First-principles data

crystal	system	method	remark	s contribution to the local spin moment in the PAW sphere [electrons]	p component of the local spin magnetization in the PAW sphere [electrons]	spin-up minus spin-down d occupation in the atom's PAW sphere [electrons]
amorphous In-Ga-Zn oxide (In:Ga:Zn = 5:1:3)	In atom (neighbours O at 2.05, 2.08, 2.11, 2.17 and 2.26 Å; nearest metal Zn at 3.23 Å; 4.68 Å from the defect) at an O vacancy (charge +1; the missing O was bonded to 1 In, 1 Ga and 1 Zn; nearest metals Ga at 1.6 Å, Zn at 1.7 Å, In at 2.3 Å, Zn at 3.4 Å and In at 3.5 Å)	LAK on r2SCAN geometries	a learned potential made the glass; it may ionize in a larger cell; this form is never the stable one in HSE06	0.003	0.004	0.001
a-InGaZnO (In:Ga:Zn = 1:2:1)	In atom (neighbours O at 2.09, 2.14, 2.14 and 2.14 Å; nearest metal Ga at 3.13 Å; 1.73 Å from the defect) with the most spin in its sphere at an O vacancy holding one H (charge 0; as H on metal; the missing O was bonded to 1 In and 2 Ga; nearest metals In at 1.7 Å, Ga at 1.8 Å, In at 2.7 Å, Ga at 2.8 Å and Ga at 3.3 Å)	DFT (r2SCAN)	a learned potential made the glass; it may ionize in a larger cell; this form is never the stable one in HSE06	0.071	0.051	0.008
a-InGaZnO (In:Ga:Zn = 1:3:2)	Zn atom (neighbours O at 1.94, 1.97, 2.01 and 2.02 Å; nearest metal Ga at 3.17 Å; 5.7 Å from the defect) at an O vacancy holding one H (charge 0; as H on metal; the missing O was bonded to 1 In, 1 Ga and 2 Zn; nearest metals Ga at 1.6 Å, Zn at 1.9 Å, In at 2.6 Å, Zn at 2.6 Å and Zn at 3.6 Å)	LAK on r2SCAN geometries	a learned potential made the glass; it may ionize in a larger cell; this form is never the stable one in HSE06	0.003	0.002	0.002
amorphous Ga-Zn-O with Ga:Zn = 5:1	Ga atom (neighbours O at 1.85, 1.87, 1.88 and 1.89 Å; nearest metal Ga at 2.89 Å; 3.44 Å from the defect) at an O vacancy (charge +1; the missing O was bonded to 3 Ga; nearest metals Ga at 1.8 Å, Ga at 1.9 Å, Ga at 2.5 Å, Zn at 3.1 Å and Ga at 3.4 Å)	HSE06 on r2SCAN geometries	a learned potential made the glass; this form is never the stable one in HSE06	0.004	0.003	0.001